Calculated properties

ωB97M-V//ωB97X-D3(BJ) run on gas-phase dissociative ionization e⁻ + Ta(CH2Ph)Cl4 → Ta(CH2Ph)Cl3 + Cl⁺ + 2 e⁻ (remark: not checked against measurements) finished: thermochemical threshold at 0 K = 16.68 eV
transition-state theory on rev-vdW-DF2//r2SCAN+rVV10 run on OH/H-terminated Si(100)-(2×1) (one of each per dimer, all OH on the same side of the dimer row), reaction O-H* + AlCl3 → O-AlCl2* + HCl (first ligand exchange), in-plane supercell area of 1.18 nm² (remark: r2SCAN+rVV10 missed its lab check on barriers) finished: log10(k_f/s⁻¹) at 100 °C starting from the adsorbed pre-reaction complex = 1.4, log10(k_f/s⁻¹) at 200 °C starting from the adsorbed pre-reaction complex = 3.8, log10(k_f/s⁻¹) at 300 °C starting from the adsorbed pre-reaction complex = 5.3, log10(k_f/s⁻¹) at 400 °C starting from the adsorbed pre-reaction complex = 6.4
r2SCAN+rVV10 run on TiO2:Al,Ta (rutile, 1 Al_Ti + 1 Ta_Ti in 8 f.u.), most stable configuration found, (110)-oriented film coherently strained on RuO2, Cm symmetry (remark: not checked against measurements; for one orientation of the dopants) finished: proportion of the valence band edge derived from oxygen states = 1, Ti character of the CBM = 0.90, O character of the CBM = 0.05
LAK on r2SCAN geometries run on a-InGaZnO (In:Ga:Zn = 1:3:6), O atom (bonded to 1 In, 1 Ga and 1 Zn at 1.86 to 2.15 Å), undefected host, quenched structure no. 1 (remark: such values missed their lab check; a learned potential made the glass) finished: nuclear quadrupole coupling constant C_Q of ¹⁷O = 3.72 MHz